With ωB97X-D3(BJ), we obtain for the reactant complex of the gas-phase ligand exchange Ni(acac)2 + Si2H6 → NiH(acac) + CH3C(O)CHC(CH3)OSiH2SiH3 (triplet; acac: acetylacetonate) a d(Ni–O) for the bond broken by the reaction of 1.94 angstrom, a MBO(Ni–O) for the bond broken during the reaction of 1.00, a d(Si–H) for the bond broken by the reaction of 1.50 angstrom, a MBO(Si–H) for the bond broken during the reaction of 0.81, a r(Ni–H) for the bond made in the reaction of 2.02 angstrom and a Mayer bond order of the Ni–H bond formed in the reaction of 0.15.